* antiparallel bilayer of CdI2-type ZnBr2 on SnSe2 sliding from AbC AcB to AbC BaC stacking, stacking listed bottom to top, anions in uppercase, layers strained to a common in-plane lattice constant: r²SCAN+rVV10 (remark: not checked against measurements; rough, as the fitted sliding curve is poor) sliding barrier per cell (AbC AcB start) 13.73 meV per unit cell, interlayer sliding barrier per area (AbC AcB start) 1.111 meV/Å^2, sliding barrier per cell (AbC BaC start) 11.90 meV per unit cell
* parallel bilayer heterojunction with GaSe beneath MgBr2 sliding into the AbbA CaB state from the AbbA BcA state, stacking listed bottom to top, anions in uppercase, layers strained to a common in-plane lattice constant: r²SCAN+rVV10 (remark: not checked against measurements) ΔE_slide from AbbA BcA stacking 12.00 meV per unit cell, sliding barrier per area (out of AbbA BcA stacking) 0.973 meV/Å², barrier for layer sliding away from the AbbA CaB registry 10.68 meV per unit cell
* bilayer of MoSiGeN4 (N-Si-N-Mo-N-Ge-N from the bottom) sliding from AbBcBbA BcCaCcB to AbBcBbA CaAbAaC stacking, stacking written from the bottom layer up, anion sites capitalized: r²SCAN+rVV10 (remark: not checked against measurements) sliding barrier (out of AbBcBbA BcCaCcB stacking) 12.49 meV per unit cell, peak interlayer shear stress (out of AbBcBbA CaAbAaC stacking) 654 MPa